Calculated properties

| Formula | Space group | Case | Functional | Remark | Result |
|---|---|---|---|---|---|
| MgO | - | Li–vacancy pair moving on the Mg sublattice, q=-3 | DFT-r2SCAN | The guest and the vacancy have formal charges of one sign, so they may repel, and be kept together only by the definition | migration barrier (in all three dimensions) 1.45 eV; top of the highest hop in which the guest moves 0.94 eV |
| HfO2 | - | Sn migration by the interstitial mechanism, polar orthorhombic, charge 0 | DFT-r2SCAN | this method missed its lab check | migration barrier (along [1 0 0]) 1.44 eV |
| rhombohedral YOF | R-3m | Sn interstitial migration, q=0 | DFT-r2SCAN | The r2SCAN search in the smaller supercell gave a path whose top lies 0.5 eV above this path's highest saddle in that same cell; In r2SCAN another form that isn't compact lies up to 0.6 eV below the one that the barrier counts from; In r2SCAN the search met a form with two or more host atoms on other elements' sites, 2.4 eV under the path's top; The lowest form's or the saddle's largest moves, in the smaller cell and then in HSE06, add up to over 0.8 Å, so HSE06's value is less sure | migration barrier (within the (0 0 1) plane) 0.95 eV; upper bound on the migration barrier (in all three dimensions) 1.91 eV |
| zincblende BN | F-43m | C–vacancy pair moving on the N sublattice, q=0 | DFT-r2SCAN | - | migration barrier (in all three dimensions) 7.31 eV; top of the highest hop in which the guest moves 6.89 eV |
| ZnSe | - | Cr interstitial migration, q=+1, unpaired electrons: 5 | DFT-r2SCAN | this method missed its lab check | migration barrier (in all three dimensions) 0.37 eV |
| WS2 | P63/mmc | Ti migration by the interstitial mechanism, bulk 2H, charge +1, unpaired electrons: 3 | DFT-r2SCAN | - | migration barrier (within the (0 0 1) plane) 0.84 eV |
| monoclinic ZrO2 | - | Au interstitial migration, q=+3 | RPA+ on HSE06's orbitals | this method missed its lab check | migration barrier (within the (1 0 0) plane) 3.84 eV |
| θ-Al2O3 | C2/m | P interstitial migration, q=+5 | DFT-HSE06 | r2SCAN's barrier changed by +0.41 eV from the smaller supercell to the larger, so it may not be converged in the cell's size; In r2SCAN a form with the displaced host atom further from the guest, or the host further rearranged, lies up to 0.6 eV below the lowest compact form | migration barrier (along [0 1 0]) 2.86 eV |
| fluorite-type CaF2 | Fm-3m | vanadium interstitial migration, q=+3, unpaired electrons: 2 | DFT-r2SCAN | r2SCAN's barrier changed by -0.44 eV from the smaller supercell to the larger, so it may not be converged in the cell's size | migration barrier (in all three dimensions) 2.33 eV |
| rutile TiO2 | - | Ge–vacancy pair moving on the Ti sublattice, q=-4 | RPA+ on HSE06's orbitals | this method missed its lab check | migration barrier (along [0 0 1]) 1.78 eV |
| 3C-SiC | - | Au interstitial migration, q=+1 | CCSD(T) embedded in RPA+ | this method missed its lab check | migration barrier (in all three dimensions) 1.81 eV |
| wurtzite BeO | P63mc | Ni interstitial migration, q=+2, unpaired electrons: 2 | DFT-HSE06 | - | migration barrier (within the (0 0 1) plane) 1.27 eV |
| tetragonal AlInSb2 | P-4m2 | Al vacancy hopping, ion charge: 3, path: the easiest | HSE06 on a learned potential's paths | - | migration barrier 1.89 eV |
| garnet Al5Y3O12 | Ia-3d | Ca interstitial migration, q=+2 | DFT-r2SCAN | - | migration barrier (in all three dimensions) 1.13 eV |
| Si | - | Mo migration by the interstitial mechanism, diamond-cubic, charge 0 | RPA+ on HSE06's orbitals | At the highest saddle the closed shell isn't the lowest electronic state; If the spin changes on the way, to 2 unpaired electrons, the barrier in r2SCAN could be as low as 2.26 eV; If the spin changes on the way, to 2 unpaired electrons, the barrier in HSE06 could be as low as 2.20 eV; If the spin changes on the way, to 4 unpaired electrons, the barrier in r2SCAN in the smaller cell could be as low as 2.32 eV | migration barrier (in all three dimensions) 2.60 eV |
| bixbyite In2O3 | - | vanadium interstitial migration, q=+3, unpaired electrons: 2 | RPA+ on r2SCAN's orbitals | this method missed its lab check | migration barrier (in all three dimensions) 1.69 eV |